Simulation summary

formula & space group & case & theory & remark & result \\
\hline
Sr2MgPd4Sb3 (strontium magnesium palladium antimonide) & P-4m2, no. 115 & neutral antimony monovacancy (5-fold site), simulation box of 30 atoms & PBEsol & - & N(E) within ~0.4 eV of E_F 0.460 states/eV per atom \\
Hf4BiAsP2 & P-6m2, no. 187 & substitutional titanium impurity at the hafnium site (3-fold site), 1/16 substitution & HSE06 & - & substitution energy 0.2 eV \\
CrVP2O8F2 & P-1, no. 2 & neutral fluorine monovacancy, simulation box of 28 atoms & PBEsol & - & total magnetic moment per cell 7 μB; largest atomic spin magnetic moment 2.293 μB \\
LaCr2P2 (lanthanum chromium phosphide) & I4/mmm, no. 139 & substitutional cobalt impurity at the chromium site, 1/10 substitution & mTASK & doubtful & N(E) within ~0.4 eV of E_F 0.480 states/eV per atom; spin polarization near the Fermi level -21.10 %; total magnetic moment per cell 23.59 μB; largest atomic spin magnetic moment 2.911 μB \\
BaCa3Co2Na2N2 & Fmmm, no. 69 & - & PBEsol & - & N(E) within ~0.4 eV of E_F 0.544 states/eV per atom; G_Hill 29.93 GPa; Young's modulus (Voigt–Reuss–Hill average) 76.00 GPa; ω_max(Γ) of the simulation cell 759.7 cm-1; enthalpy of mixing ΔH_mix from the P4/mmm end members Ba2CoNaN and Ca2CoNaN 32.53 meV/atom; Poisson's ratio (Hill) 0.270 \\
intermetallic Pd2AuCuSn4 & P-3m1, no. 164 & (11-20)-oriented surface, 10.3 Å thin film & r2SCAN & - & surface energy per unit area 0.9 J m⁻² \\
chalcostibite CuSbS2 & - & substitutional carbon impurity at the sulfur site (3-fold site), 1/16 substitution & HSE06 & - & substitution energy 5.1 eV \\
LaCrP2O8 & P-3 & neutral H interstitial, 36-atom cell & r2SCAN+rVV10 & - & total magnetic moment per cell 10 μB; largest atomic spin magnetic moment 3.307 μB \\
La3YAu4Ge4 & C2/m & - & r2SCAN & - & V/N 23 Å^3/atom \\
intermetallic MgSc5Ir4 & P4/mmm, no. 123 & (101)-oriented surface, 12.3 Å thin film & HSE06 & - & calculated bandgap 0.0 eV \\
BeZnS2 (beryllium zinc sulfide) & P-4m2, no. 115 & substitutional phosphorus impurity at the sulfur site, 1/16 substitution & r2SCAN & - & substitution energy 2.8 eV \\
Nb6MoCr & I4/mmm & - & r2SCAN & - & lowest zone-center optical phonon frequency (negative if imaginary) 115.3 cm-1 \\
TaNbN2 (tantalum niobium nitride) & P3m1, no. 156 & substitutional oxygen impurity at the nitrogen site (site 3 of 8), 12.5% O-doped & r2SCAN & - & N(E) within ~0.4 eV of E_F 0.256 states/eV per atom \\
NbVSb4 (niobium vanadium antimonide) & Cm, no. 8 & substitutional tungsten impurity at the niobium site, 1/6 substitution & AM05 & - & N(E) within ~0.4 eV of E_F 0.415 states/eV per atom \\
intermetallic Nb4Rh & R-3m, no. 166 & neutral rhodium monovacancy, simulation box of 35 atoms & r2SCAN & - & average outward breathing displacement of the defect's nearest neighbours -0.072 Å; maximum host-atom displacement 0.086 Å \\
intermetallic Ti4WCo3 & P4/mmm, no. 123 & - & PBEsol & - & incompressibility 195 GPa \\
MgCd7Se4Te4 & Cm, no. 8 & pair in the close arrangement & SCAN+rVV10 & doubtful: it includes the strain energy of another functional's geometry & defect–defect interaction energy (negative if attractive) -0.264 eV \\
CaPdAgSi2 & - & (100) film, about 10 Å thick & TM & - & WF 4.1 eV \\
hexagonal Li3Sb & P63/mmc, no. 194 & neutral lithium monovacancy (11-fold site), (0001) biaxial strain ε = +2.4%, 24-atom cell, Sb-rich limit & SCAN & doubtful: it includes the strain energy of another functional's geometry & formation enthalpy 0.9 eV \\
intermetallic LaZn4 & Cmcm, no. 63 & (100)-oriented surface, 12.5 Å thin film & HSE06 & doubtful & N(E) within ~0.2 eV of E_F 0.478 states/eV per atom \\
CaPS3 & - & Se substituting for P in a sheet, 1 in 6 & N12-SX & doubtful: the cell's symmetry or starting geometry may have kept it from a lower structure & calculated max. energy gap near E_F 1.055 eV; calculated energy of the lowest unoccupied state relative to the highest occupied state 1.040 eV; largest atomic spin magnetic moment 0.157 μB \\
intermetallic BaSr4Ca & P4/mmm, no. 123 & (110)-oriented surface, 13.3 Å thin film & BEEF-vdW & - & calculated bandgap 0.0 eV \\
intermetallic Ca3Mg2Au3 & P-31m, no. 162 & neutral calcium monovacancy, simulation box of 48 atoms & LDA & - & N(E) within ~0.4 eV of E_F 0.526 states/eV per atom \\
Ge2Si & P-3m1, no. 164 & neutral lithium interstitial defect, simulation box of 24 atoms & r2SCAN & - & maximum host-atom displacement 0.090 Å \\
KInSbH & R3m, no. 160 & neutral antimony monovacancy, simulation box of 52 atoms & PBEsol & - & calculated max. energy gap near E_F 0.687 eV; calculated energy of the lowest unoccupied state relative to the highest occupied state 0.000 eV \\
BiSb7 & R3m & - & HSEsol & - & calculated bandgap 0.0 eV \\
Sc6ZnTe2 & P-62m & (10-10) surface, 20.0 Å film & HSE06 & - & WF 3.4 eV \\
Rb2AgCl7 (rubidium silver chloride) & C2/m, no. 12 & (100)-oriented surface, 10.0 Å thin film & HSE06 & - & calculated minimum direct energy gap 1.854 eV \\
NbW4MoC6 & P-6m2 & neutral Mo-on-W antisite (site 1 of 2), 48-atom cell & SG4 & - & N(E) within ~0.4 eV of E_F 0.287 states/eV per atom \\
Pt5Pd2Zn & I4/mmm & Ir substituting for Pt (next to 8 Pt and 4 Zn), 1 in 25 & optPBE-vdW & - & N(E) within ~0.4 eV of E_F 1.031 states/eV per atom \\
CaMn2SnO6 (calcium manganese tin oxide) & R3, no. 146 & substitutional cadmium impurity at the manganese site (site 2 of 2), 1/8 substitution & HSE06 & doubtful: two programs disagree under PBEsol & substitution energy 1.8 eV \\
intermetallic MgAg2Cu & I-4m2, no. 119 & neutral silver antisite on the magnesium site, supercell size: 36 atoms, reference: pure elements & r2SCAN & - & formation enthalpy 0.6 eV \\